The reaction C5H7O2* + H* → Hacac at a full inhibitor layer of acetylacetone (enol) (bound by Hacac + OH* → C5H7O2* + H2O; 3.0 per nm²) on m-ZrO2(-111) hydroxylated with 4.5 bridging OH nm⁻² (1.33 nm² cell) was studied in transition-state theory on ωB97M-V//r²SCAN+rVV10 (remark: r2SCAN+rVV10 missed its lab check on layers' densities and losses; a higher saddle may lie on the way; from a constrained structure, not a true saddle; with estimated vibrations), where its Arrhenius activation energy of the forward reaction (250 °C) equals 3.09 eV and its log10 of the rate constant of the forward reaction in s⁻¹ (250 °C) equals -16.3.

the gas-phase encounter complex of MoOCl4 and Si(OH)(OSiH3)3 leading to MoO(OH)Cl3 and SiCl(OSiH3)3 (singlet; second reactant: a molecular model of a lone silanol; surface modeled: silica) was studied in PW6B95-D3(BJ)//ωB97X-D3(BJ) (remark: not checked against measurements), where its enthalpy at 298 K relative to the separated reactants equals -74.5 kJ/mol.

Within r²SCAN+rVV10//rev-vdW-DF2, *SiH3SiH2 → *SiH3 + *SiH2 on the Si-terminated (111) facet of NiSi2 (remark: the same calculation in rev-vdW-DF2 missed its lab check) is found to have an activation barrier from the adsorbed reactant of 0.72 eV.

Within DFT-r2SCAN, diffusion of the In_Ru-Vac_Ru complex in hcp ruthenium (P63/mmc) (path: the lowest for long-range travel) (remark: a rival form or path lies close; the same calculation in PBEsol missed its lab check) is found to have a migration volume (positive if pressure raises the barrier) of 2.8 Å³, a slope of the migration barrier with tensile biaxial strain in the (001) plane of -98 meV/%, a slope of the migration barrier with tensile strain under uniaxial stress along [100] (minimum over orientations) of -73 meV/% and a slope of the migration barrier with tensile strain under uniaxial stress along [100] (maximum over orientations) of 17 meV/%.

Within PBEsol on r²SCAN+rVV10 geometries, polar orthorhombic Pca2₁ HfO2 with Al on an Hf site paired with a vacant O site at the 180° domain wall on (010) (with the tetragonal pattern kept and the polar layers in register, charge +1, defect at (0, 0, 0) and (-0.25, -0.25, 0.25) of the non-polar parent's cell, 3-fold O site, one defect per 53 Å² of wall, wall moving with oxygen staying in its cation tetrahedron) (remark: not checked against measurements) is found to have a barrier for the same area of wall without the defect of 0.234 eV.

the reaction Ir(C2H4)2(Cp)* + O* → Ir(cyclo[CCHCHCHCH])(C2H4)2* + OH* on Ir(111) was studied in r²SCAN+rVV10//rev-vdW-DF2 (remark: the same calculation in rev-vdW-DF2 missed its lab check; a lower path, on which other bonds change too, may exist), where its activation barrier from the separately adsorbed reactants equals 0.69 eV.

Within HISS, Hf-site Sr in baddeleyite-type hafnium oxide (net spin 1 μB at charge +1 and 0 μB at charge 0, in a metastable form at charge 0) (remark: such values missed their lab check) is found to have an emission width at 0 K (electron capture at charge +1) of 0.59 eV.

Within PBE0-D3(BJ)//ωB97X-D3(BJ), the product complex of the gas-phase ligand exchange Nb(N(CH3)2)5 + AlH3 → NbH(N(CH3)2)4 + AlH2(N(CH3)2) (singlet) (remark: not checked against measurements) is found to have an enthalpy at 298 K relative to the separated reactants of -169.4 kJ/mol.

Hf(NEtMe)4 adsorbed on Si0.5Ge0.5(100)-(2×1), with one Cl on each dimer atom (coverage 0.41 per nm², intact) was studied in RPBE-D3//r²SCAN+rVV10 (remark: not checked against measurements; the gap nearly closes, so it's sensitive to the cell and method; one random arrangement of the alloy), where its adsorption energy (negative if bound) equals -0.60 eV.

Within r²SCAN+rVV10, W-site Ni in 2H-tungsten disulfide (P63/mmc) (remark: this charge state isn't settled) is found to have a Bader charge of the Ni atom (defect charge 0) of 0.57 e and a Bader charge of the Ni atom (defect charge -2) of 0.56 e.

Within ωB97X-D3(BJ), the gas-phase reaction MoCl5 + SiH(OSiH3)3 → MoHCl4 + SiCl(OSiH3)3 (second reactant: a molecular model of a hydride; surface modeled: silica) is found to have a Mo-H distance (new bond in the first product) of 1.64 Å, a Mo-H Mayer bond order (new bond in the first product) of 0.92, a Hirshfeld charge on the Mo in the first product of 0.61 e, a Si-Cl distance (new bond in the second product) of 2.06 Å, a Si-Cl Mayer bond order (new bond in the second product) of 1.12 and a Hirshfeld charge on the Si at the reaction site in the second product of 0.57 e.

The V_Ti–O complex in Ti2AlC (P63/mmc) (O next to 3 Ti, one Al atom moved from its own site to a site of Ti) was studied in RPBE on rescaled r²SCAN geometries (remark: not checked against measurements; the lone vacancy reconstructs, with one Al atom moved from its own site to a site of Ti), where its binding energy of interstitial O to the vacancy (positive if they attract, without zero-point energy) equals 0.69 eV and its binding energy of interstitial O to the vacancy (positive if they attract, with zero-point energy from r2SCAN) equals 0.69 eV.